Simulation summary

With DFT-LDA, we obtain for orthorhombic Sr3GeO in Pnma a calculated smallest direct gap of 0.200 eV.

With r2SCAN0, we obtain for stannite HgCu2SiTe4 (under 3 GPa pressure) a calculated smallest direct gap of 1.762 eV.